Computed values

a-InGaZnO4 at a low density of 5.53 g/cm³, O atom (neighbours Ga at 1.84 Å (which has 4 O), In at 2.06 Å (5 O), In at 2.15 Å (4 O); 3.1 Å from the defect) at an O vacancy (charge +1; the missing O was bonded to 2 In and 1 Ga; nearest metals In at 2.0 Å, In at 2.2 Å, Ga at 2.8 Å, Zn at 3.8 Å and Zn at 4.0 Å)
functional: LAK on r2SCAN geometries
remark: not checked against measurements; a learned potential made the glass; this form is never the stable one in HSE06
contact hyperfine parameter for O-17: -72.0 MHz
oxygen-17 principal hyperfine parameter A of smallest magnitude: -59.5 MHz
intermediate-magnitude principal component of the oxygen-17 hyperfine interaction: -59.9 MHz
largest-magnitude principal value of the ¹⁷O hyperfine tensor: -96.7 MHz

alpha-quartz silicon(IV) oxide [P3221], H(i)-Mg(Si) associate, charge -1, atom: O with 1 H at 0.99 Å, 1 Si at 1.64 Å and 1 Mg at 2.07 Å, 1.0 Å from the defect
functional: r2SCAN ΔSCF
remark: such values missed their lab check
O 1s binding energy shift with respect to the pristine bulk: 0.06 eV
initial-state O 1s binding-energy shift with respect to the pristine crystal: -0.18 eV
final-state contribution to the O 1s core-level shift relative to the perfect crystal: 0.24 eV

wurtzite GaN [P63mc], Ag on Ga's site
functional: DD-RSH-CAM
shortest Ag–N bond length, q = -2: 2.22 Å
Ag displacement from the ideal lattice site, charge state -2: 0.12 Å

Sc-doped layered hexagonal GaN (33.3% of cation sites, layers held flat), clamped to the wurtzite phase's (0001) plane at +2% biaxial strain, one quasi-random Ga32Sc16N48 cell
functional: HSE06 on r2SCAN+rVV10 geometries
remark: not checked against measurements
film energy relative to the wurtzite-type film: 228.9 meV per formula unit

H/Si(100)-(2×1) at 1 ML coverage (one H on each dimerized Si), band of the umbrella of CH3 bonded to N (3 modes per cell) at the reacting site after the step Si-H* + Hf(NEtMe)4 → Si-Hf(NEtMe)3* + HNEtMe, 1.2 nm² cell
functional: r2SCAN+rVV10
remark: the product may have lower forms
fraction of the band's vibrational character from the assigned motion: 80 %

reaction Rh(cyclo[CCH2CH2CHCHCH2CH2CH])(acac)* → Rh(acac)* + cyclo[CCH2CH2CHCHCH2CH2CH]* on Rh(211), acac: acetylacetonate
functional: rev-vdW-DF2
remark: this method puts whole depositions too far uphill
ΔE_rxn (species adsorbed separately): -0.37 eV

the reaction CH2OH* → CHOH* + H* on Al-terminated RuAl(100)
functional: RPBE//rev-vdW-DF2
remark: not checked against measurements
ΔE_rxn (species adsorbed separately): 1.26 eV

bare C54-phase TiSi2(001), MoO2Cl2 adsorbed on a full inhibitor layer of 3-hexyne (bound by hexyne → C6H9* + H*; 2.6 per nm²), less one molecule per cell,, 1.57 nm² cell
functional: transition-state theory on rev-vdW-DF2//r2SCAN+rVV10
remark: not checked against measurements; its electronic state is in doubt; the slab has a lower form; with estimated vibrations
Arrhenius parameter Ea of molecular desorption at 400 °C: 4.26 eV
log10 of the rate coefficient for molecular desorption in s⁻¹ at 250 °C: -23.2
log10 of the rate coefficient for molecular desorption in s⁻¹ at 400 °C: -14.0
log10 of the rate coefficient for molecular desorption in s⁻¹ at 550 °C: -8.2

gas-phase dissociative electron attachment e⁻ + AsH(iPr) → As(iPr)⁻ + H
functional: r2SCAN-D4//ωB97X-D3(BJ)
remark: not checked against measurements
reaction threshold energy from thermochemistry at 0 K: 2.06 eV

Al(N(CH3)2)2 adsorbed on Al/Ni-terminated NiAl(110)
functional: RPBE//rev-vdW-DF2
remark: the same calculation in rev-vdW-DF2 missed its lab check
formation energy referenced to solid Al and gas-phase CH4, NH3 and H2: 3.50 eV

Br-atom loss on electron ionization of gaseous SnBr2 (products: SnBr⁺ + Br + 2 e⁻)
functional: B2GP-PLYP-D3(BJ)//ωB97X-D3(BJ)
remark: not checked against measurements
reaction threshold energy from thermochemistry at 0 K: 10.41 eV

bare W(110) versus amorphous Si3N4 with 4.3 NH2 and 4.3 NH per nm², initial uptake of Mo(CO)6 after the inhibitor benzotriazole (100 Pa; a full layer wherever it stays), precursor at 10 Pa
functional: transition-state theory on optB88-vdW//r2SCAN+rVV10 (no better than guessing on published processes)
remark: r2SCAN+rVV10 missed its lab check on sticking probabilities; first steps on ideal surfaces, not a film's selectivity; one patch of a glass that a learned potential made; the limits are for a further step that takes 1 s or no time; the slab has a lower form; this approach missed its lab check on selectivity; uptake on W(110) is rough
lower bound on log10 of the ratio of uptake rates, W(110) to Si3N4, at 250 °C: 11.5
lower bound on log10 of the ratio of uptake rates, W(110) to Si3N4, at 350 °C: 7.2
upper estimate of log10 of the uptake rate on W(110) relative to Si3N4 at 250 °C: 13.9
upper estimate of log10 of the uptake rate on W(110) relative to Si3N4 at 350 °C: 12.3

near-interface oxygen vacancy in a-SiO2/a-InGaZnO4, structural model 2, 5.3 Å into the amorphous SiO2 from interface 2, total charge 0, reaction: Si-Si + H2 → Si-H + H-Si
functional: HISS + transition-state theory with a kT/h prefactor
remark: one path at one site in one model; may include a change elsewhere in the stack; not checked against measurements
log10 of the ZPE-corrected forward rate constant in s⁻¹ at 125 °C: -9.8
log10 of the ZPE-corrected forward rate constant in s⁻¹ at 400 °C: -0.3
log10 k_−1 (k_−1 in s⁻¹, reverse step, ZPE-corrected) at 125 °C: -33.5
log10 k_−1 (k_−1 in s⁻¹, reverse step, ZPE-corrected) at 400 °C: -14.3

amorphous Al2O3 film surface with an areal OH density of 7.2/nm², reaction Mo(CO)6 → Mo(CO)5* + CO at a full inhibitor layer of iodoethane (bound by EtI + H* → C2H5* + HI; 4.5 per nm²), 1.11 nm² cell, gas at 10 Pa
functional: transition-state theory on ωB97M-V//r2SCAN+rVV10
remark: not checked against measurements; no saddle was found; one patch of a glass that a learned potential made; the products lie above the transition state; the slab has a lower form; with estimated vibrations
log10 of the net turnover frequency in s⁻¹ at 150 °C, neglecting competing reactions: -14.8
log10 of the net turnover frequency in s⁻¹ at 250 °C, neglecting competing reactions: -12.0
log10 of the net turnover frequency in s⁻¹ at 350 °C, neglecting competing reactions: -10.0

Ru(dmpd)2 adsorbed on Ru(0001), dmpd: 2,4-dimethylpentadienyl
functional: r2SCAN+rVV10//rev-vdW-DF2
remark: the same calculation in rev-vdW-DF2 missed its lab check on binding energies
Gibbs adsorption energy within the harmonic approximation at 200 °C and 10 Pa: -0.23 eV
Gibbs adsorption energy within the harmonic approximation at 300 °C and 10 Pa: 0.06 eV
Gibbs adsorption energy within the harmonic approximation at 400 °C and 10 Pa: 0.34 eV

freestanding TiO2 thin film with (001) surfaces and 10 cation layers derived from the orthorhombic α-PbO2-type structure (Pbcn), indexed on a 4.5 × 5.5 × 4.9 Å cell, bare
functional: r2SCAN+rVV10
remark: this method missed its lab check
deviation of the cation interplanar spacing d_1,2 from its bulk value (planes indexed from the surface, averaged over the two film surfaces): -3.2 %
deviation of the cation interplanar spacing d_2,3 from its bulk value (planes indexed from the surface, averaged over the two film surfaces): 2.0 %
deviation of the cation interplanar spacing d_3,4 from its bulk value (planes indexed from the surface, averaged over the two film surfaces): -0.9 %
deviation of the cation interplanar spacing d_4,5 from its bulk value (planes indexed from the surface, averaged over the two film surfaces): 0.5 %
deviation of the cation interplanar spacing d_5,6 from its bulk value (planes indexed from the surface, averaged over the two film surfaces): -0.4 %

reaction Mo(Cp)* → Mo(cyclo[CCHCHCHCH])* + H* on Mo(111)
functional: RPBE//rev-vdW-DF2
remark: this method puts whole depositions too far uphill
ΔE_rxn (species adsorbed separately): 0.67 eV

Ta (elemental tantalum) [Im-3m], in tension along [210], other stresses relaxed
functional: r²SCAN
length of the most stretched Ta–Ta bond at 0% tensile strain: 3.303 Å
length of the most stretched Ta–Ta bond at 1% tensile strain: 3.331 Å
length of the most stretched Ta–Ta bond at 2.5% tensile strain: 3.374 Å
length of the most stretched Ta–Ta bond at 5% tensile strain: 3.446 Å
length of the most stretched Ta–Ta bond at 7.5% tensile strain: 3.519 Å
length of the most stretched Ta–Ta bond at 10% tensile strain: 3.595 Å

(0001)-oriented wurtzite Al0.67Sc0.33N between short-circuited silicon-terminated NiSi2(111) electrodes, 8 cation planes thick, ordered alloy with zigzag chains of the rarer cation, fluorite-type NiSi2 strained to fit the film, abrupt single-domain model
functional: r2SCAN+rVV10
remark: not checked against measurements
internal electric field along the film normal (positive along the polarization): 0.7 MV/cm

the reaction MoO2Cl2* + SiH3* → MoO2Cl* + SiH3Cl* on Si-terminated hexagonal MoSi2(10-11)
functional: optB88-vdW//rev-vdW-DF2
remark: the same calculation in rev-vdW-DF2 missed its lab check; further bonds break past the saddle
activation barrier with respect to the separately adsorbed reactants: 0.80 eV

bare (0001) surface of β-Si3N4, band of the symmetric C-H stretch of CH2 bonded to C and N (one mode per cell) at the reacting site after the step Hf(NEtMe)4 → Hf(NEtMe)3* + NEtMe*, 1.5 nm² cell
functional: rev-vdW-DF2
remark: the product may have lower forms
avg. bond length (stretching bonds): 1.116 Å

H/Si0.5Ge0.5(100)-(2×1) at a coverage of one H on each dimer atom, etch step (*Ge)2(*GeH)SiH + H2O(g) → (*Ge)(*GeH)SiH(OH) + *GeH (H2O breaking the Si-Ge back bond), at the Si that starts bonded to H at 1.49, Ge at 2.38, Ge at 2.39 and Ge at 2.45 Å, whose 2.39 Å bond breaks, 1.22 nm² cell
functional: RPBE//r2SCAN+rVV10
remark: r2SCAN+rVV10 missed its lab check on barriers; one random arrangement of the alloy
energy barrier from the adsorbed reactants to the transition state: 1.41 eV
transition-state energy minus the sum of the isolated reactant energies: 1.53 eV
ΔE‡_rev: 1.16 eV
overall Ea (max. rise from any state to a later state): 1.53 eV

dissociative electron capture by gaseous InF(NH2)2 to give In(NH2)2⁻ and atomic fluorine
functional: PBE0-D3(BJ)//ωB97X-D3(BJ)
remark: not checked against measurements
reaction threshold energy from thermochemistry at 0 K: 3.03 eV

amorphous In-Ga mixed oxide with a molar In-to-Ga ratio of 1:5, O atom (bonded to 4 Ga at 1.88 to 2.30 Å), defect-free, quenched sample 1
functional: r²SCAN
remark: such values missed their lab check; a learned potential made the glass
¹⁷O quadrupole coupling constant (C_Q): -4.06 MHz
η (EFG): 0.45